DFT results

Compound & Space group & System & observed & Functional & Result \\
\hline
PtPdSe2S2 & P21/c & - & - & GGA-PBEsol & cell parameter a 5.676 angstrom; unit cell dimension b 7.939 angstrom; length of lattice vector c 5.543 angstrom; ρ_calc 6.961 g cm⁻³; mean nearest-neighbor separation 2.286 angstrom; conventional unit-cell parameter β 90.66 ° \\
PZT 50/50 & P4mm & vanadium-on-titanium substitution, site fraction 1/4 & - & LDA & cell parameter a 3.964 angstrom; length of lattice vector c 8.259 angstrom; mean dopant-site bond length (CN = 6) 1.951 angstrom; relative variation of the volume per atom -0.533 % \\
TaGe2 & P6222 & - & a = 4.948 Å (CrSi2 type), density = 11.392 g/cm³ (CrSi2 type, X-ray density) & GGA-PBEsol & cell parameter a 4.944 angstrom; length of lattice vector c 6.739 angstrom; ρ_calc 11.39 g cm⁻³; mean nearest-neighbor separation 2.655 angstrom; mean interatomic distance between tantalum and its 10 nearest neighbouring atoms 2.779 angstrom \\
LaCu2InO4 & P-1 & - & - & r²SCAN & cell parameter a 3.594 angstrom; unit cell dimension b 6.067 angstrom; length of lattice vector c 6.208 angstrom \\
HZO & I-4m2 & - & - & GGA-PBE & cell parameter a 4.018 angstrom; length of lattice vector c 10.68 angstrom; ρ_calc 6.428 g cm⁻³; mean nearest-neighbor separation 2.075 angstrom; mean interatomic distance between hafnium and its 6 nearest neighbouring atoms 2.091 angstrom \\
Mg-Ag compound MgAg & R-3m & - & MgAg (beta', Pm-3m): density = 6.013 g/cm³ (single crystal, 350 K) & GGA-PBEsol & cell parameter a 3.013 angstrom; length of lattice vector c 13.80 angstrom; ρ_calc 6.066 g cm⁻³; mean nearest-neighbor separation 2.884 angstrom; shortest nearest-neighbor distance 2.884 angstrom \\
In2Al3SbAs4 & P1 & - & - & GGA-PBE & cell parameter a 4.233 angstrom; unit cell dimension b 5.967 angstrom; length of lattice vector c 11.26 angstrom \\
Ag & Fm-3m & - & a = 4.09 Å (fcc), density = 10.5 g/cm³ (cubic close-packed) & LDA & cell parameter a 4.003 angstrom; ρ_calc 11.17 g cm⁻³; mean nearest-neighbor separation 2.830 angstrom; shortest nearest-neighbor distance 2.830 angstrom \\